crystal & case & theory & remark & favored charge state at E$_{F}$ = E$_{V}$ of orthorhombic Hf$_{0.5}$Zr$_{0.5}$O$_{2}$ [e] & favoured charge state with the Fermi level at the conduction band edge of orthorhombic Hf$_{0.5}$Zr$_{0.5}$O$_{2}$ [e] \\
\hline
O interstitial defect in the vicinity of the orthorhombic Hf$_{0.5}$Zr$_{0.5}$O$_{2}$(100)/a-SiO$_{2}$ interface & 0.2 Å into the orthorhombic Hf0.5Zr0.5O2 from interface 1, bonded to 1 Hf + 2 Zr at charge +1, bonded to 1 Hf + 2 Zr at charge -2 & DFT-r2SCAN & one site in one model; shallow levels aren't counted; the defect moves or rebonds away from this site & 1 & -2 \\